Simulation summary

Experimentally, LiCl (NaCl structure, Fm-3m) has a band gap of 9.4 eV. DFT-r2SCAN predicts that wurtzite lithium chloride has a computed minimum direct energy gap of 6.68 eV. anisotropic Eliashberg theory in r2SCAN predicts that MgAg₂In₃ (P-4m2) (spin-orbit: if heavy) has a Tc (anisotropic Eliashberg, r2SCAN, any SOC correction included) of 0.3 K. DFT-r2SCAN predicts that Rb₃PdO₂ (Pnnm) has a ρ_calc of 4.32 g/cm³, an E_compound − E_competing phases of 25 meV/atom and an E_coh per atom of 2.97 eV per atom. anisotropic Eliashberg theory in r2SCAN gives La₂NiZn (P2₁/m) a Tc within anisotropic Migdal-Eliashberg theory at the r2SCAN level of 1.7 K.